Simulation summary

Compound; Symmetry; System; Method; Result
HfZr2S2Se2Te2; Cm; -1.2% biaxial strain in the (001) plane; r²SCAN+D3(BJ); "density of states N(E) averaged over approximately EF ± 0.2 eV 0.126 states/eV per atom; strain energy per atom 1.820 meV per atom; average in-plane stress (tensile positive) -0.871 GPa"
Ti6PtIn; No. 200; -; LDA+SOC; density of states N(E) averaged over approximately EF ± 0.2 eV 1.281 states/eV per atom
TaRu3Al2; No. 123; -; GGA-PBEsol; "density of states N(E) averaged over approximately EF ± 0.2 eV 0.392 states/eV per atom; Voigt–Reuss–Hill shear modulus 123.8 GPa; VRH Young's modulus 316.3 GPa; single-crystal elastic constant C11 426.0 GPa; single-crystal elastic constant C12 145.9 GPa; single-crystal elastic constant C13 145.0 GPa"
Hf2ZrTaN4; No. 25; -; r²SCAN; density of states N(E) averaged over approximately EF ± 0.2 eV 0.344 states/eV per atom